- an O dangling bond (backed by one Al) with Cl in place of the O near the interface of amorphous Al2O3 on monolayer WSe2, 1.2 Å into the amorphous Al2O3 from interface 2: r²SCAN+rVV10 (remark: one site in one model; shallow levels aren't counted; includes a wider rearrangement of the stack) stable charge across the gap of monolayer WSe2 0.00 e
- γ-InSe (R3m) with 2 % of the In atoms substituted by Si, i.e. 3.4×10²⁰ Si per cm³, bulk, neutral dopants in a periodic supercell, site with 3 Se and 1 In neighbors below the layer midplane (along z), pristine r2SCAN+rVV10 lattice constants, 3m site symmetry, SOC neglected: TASK on r²SCAN+rVV10 geometries (remark: not checked against measurements; another form is close in energy, and other methods may prefer it; the sampled k-points may miss some valleys) Fermi level above the conduction band edge (undoped host with as many electrons in jellium) 0.628 eV
- H/Ge(111) at a coverage of one H on every top-layer Ge atom, etch step (*Ge)2GeF2 + HF(g) + H2O(g) → (*Ge)GeF3 + *GeH + H2O(g) (HF breaking the Ge-Ge back bond, with H2O as the proton's relay; once the site has reacted with 1 HF), in-plane cell area of 1.25 nm²: transition-state theory on rev-vdW-DF2//r²SCAN+rVV10 (remark: r2SCAN+rVV10 missed its lab check on barriers; a lower path may exist) log10 of the rate constant of crossing the barrier in s⁻¹ (from the adsorbed state, 25 °C) -17.9, log10 of the rate constant of crossing the barrier in s⁻¹ (from the adsorbed state, 250 °C) -5.4, log10 of the rate constant of crossing the barrier in s⁻¹ (from the adsorbed state, 600 °C) 1.3
- Ge dangling bond (Ge_3≡Ge•) with added H near the GeO₂/Ge(001) interface, depth in Ge = 1.5 Å, relative to interface 2: DFT (r2SCAN) (remark: one site in one model; a lower structure may be missing; not checked against measurements) binding energy (positive if bound) relative to interstitial H 6.3 Å into the Ge (Fermi level at the VBM of Ge) 1.98 eV, binding energy (positive if bound) relative to interstitial H 6.3 Å into the Ge (Fermi level at mid-gap of Ge) 1.98 eV, binding energy (positive if bound) relative to interstitial H 6.3 Å into the Ge (Fermi level at the CBM of Ge) 1.78 eV
- diffusion of Cl along the fcc Au Σ5 (210)[001] symmetric tilt GB: DFT (r2SCAN) (remark: this method missed its lab check) energy of the substitutional Cl above the most stable state of Cl there 0.07 eV, energy of the pair of substitutional Cl and a vacancy on Au sites above the most stable state of Cl there 0.00 eV, energy of the Cl interstitial or interstitialcy above the most stable state of Cl there 0.36 eV
- HfO₂ on InGaZnO₄ (both amorphous), O atom (bonded to 1 H at 0.98 Å and 2 Ga at 1.86 to 1.90 Å; bonded to the added H; 4.2 Å into the amorphous InGaZnO4 from the interface) at a Ga vacancy with added 2 H (charge +2; spin moment 1 μB; 2.3 Å into the amorphous InGaZnO4 from the interface) in a stack: PBEsol ΔSCF on HSE06 geometries (remark: atoms' shifts narrowly missed their lab check; one small model of the interface; the mean of any spin-split line; includes a wider rearrangement of the stack; atoms move off their sites) core-level O 1s binding-energy shift (relative to the same atom without the defect) 1.44 eV
- MoSi2 (space group I4/mmm), Mo-Si divacancy: DFT (PBEsol) (remark: the same calculation in r2SCAN missed its lab check on diffusion in compounds; may not be converged with the cell's size) effective formation energy (stoichiometric crystal at 300 °C) 4.16 eV
- amorphous gallium zinc oxide with an atomic Ga:Zn ratio of 1:2, Ga atom (bonded to 4 O at 1.80 to 1.88 Å) (the highest in coupling of 3 such), melt-quench model no. 4, without defects: LAK on r²SCAN geometries (remark: such values missed their lab check; a learned potential made the glass) quadrupole coupling C_Q of ⁷¹Ga 17.9 MHz